DFT results

According to LAK, BaAl2HfO6 (barium aluminum hafnium oxide) (P4/mmm, #123) (remark: doubtful: it includes the strain energy of another functional's geometry) has an E_f of -3.15 eV per atom. At the rSCAN level, tetragonal zirconia (remark: doubtful: it includes the strain energy of another functional's geometry) shows an E_f of -3.76 eV per atom. Experiment gives ZrO2 (baddeleyite, P21/c) a formation enthalpy of -1097.5 kJ/mol (298 K). At the LDA level, Zn3InAlO6 (zinc indium aluminum oxide) (R3m, #160) shows an E_f of -2.07 eV per atom. According to PET-OMat-S (machine-learned potential), Pb2SnSSe2 (Immm) has an E_f of -0.51 eV per atom.